DFT results

Compound	Space group	Functional	Remark	Result
CdBeTe$_2$	Pmn2$_1$	r²SCAN+rVV10 and r²SCAN	-	largest longitudinal e 0.05 C/m²; largest longitudinal d 0.6 pC/N; largest shear d 2.1 pC/N; size of hydrostatic d 0.8 pC/N; largest longitudinal g 6.7 mV m/N; largest thickness coupling k2 0.0 %
BaSi$_7$P$_{10}$	P1	DFT (r2SCAN)	signs depend on the cell's orientation	piezoelectric stress coefficient (e31) 0.05 C/m²; piezoelectric stress coefficient (e32) 0.08 C/m²; piezoelectric stress coefficient (e33) -0.27 C/m²; piezoelectric stress coefficient (e34) -0.12 C/m²; piezoelectric stress coefficient (e35) -0.06 C/m²; piezoelectric stress coefficient (e36) -0.09 C/m²